Q: What does HSE06 hybrid DFT give for cubic EuMn7O12 (#204)?
A: The calculated E_gap is 0.00 eV.

Q: What does r2SCAN meta-GGA give for orthorhombic LaCeNi2Ge4 (#38)?
A: The La 5d PDOS per atom integrated over occupied states is 2.2, the centre of gravity of the occupied La 5d states with respect to the Fermi energy is -2.76 eV, the La 4f PDOS per atom integrated over occupied states is 0.2, the centre of gravity of the occupied La 4f states with respect to the Fermi energy is -1.81 eV, the Ce 5d PDOS per atom integrated over occupied states is 2.3 and the centre of gravity of the occupied Ce 5d states with respect to the Fermi energy is -2.74 eV.

Task: estimate the r²SCAN + SOC result for La2Fe9Al (Cmmm).
Answer: magnetocrystalline anisotropy constant 1.12 MJ/m³, MAE 0.15 meV per magnetic atom, anisotropy field 2.2 T, magnetic hardness parameter √(K/(μ₀M_s²)) 0.94, theoretical maximum energy product 320 kJ/m³ and spin magnetization μ₀M 1.27 T

Q: What does r2SCAN meta-GGA give for tetragonal LaNiRhSi2 (#129)?
A: The average QTAIM atomic volume of La is 19.7 Å³, the average QTAIM atomic volume of Ni is 15.1 Å³, the average QTAIM atomic volume of Rh is 18.9 Å³ and the average QTAIM atomic volume of Si is 14.9 Å³.

Task: estimate the r²SCAN+rVV10 result for hexagonal La6FeAs2 (#189).
Answer: average net Bader charge per La atom 0.85 e, average net Bader charge per Fe atom -1.47 e and average net Bader charge per As atom -1.81 e

Task: estimate the r2SCAN meta-GGA result for rhombohedral Ni3VSe3S (#160).
Answer: absolute value of eQV_zz/h at the sulfur nucleus 8.68 MHz and highest-frequency S NQR line 4.34 MHz

Q: What does r²SCAN+rVV10 give for CuTaPS5 (P-1)?
A: The ratio of bulk to shear moduli (K/G) is 1.67, the longitudinal sound velocity is 3.34 km s⁻¹, the transverse sound velocity is 1.93 km s⁻¹, the mean acoustic wave velocity is 2.14 km s⁻¹, the θD is 231 K and the minimum lattice thermal conductivity is 0.52 W m-1 K-1.

Task: estimate the r2SCAN meta-GGA result for CuAlSi (F-43m).
Answer: Cu 3d PDOS per atom integrated over occupied states 9.6, centre of gravity of the occupied Cu 3d states with respect to the Fermi energy -5.04 eV, Al 3p PDOS per atom integrated over occupied states 2.1, centre of gravity of the occupied Al 3p states with respect to the Fermi energy -5.24 eV, Si 3p PDOS per atom integrated over occupied states 3.1 and centre of gravity of the occupied Si 3p states with respect to the Fermi energy -4.21 eV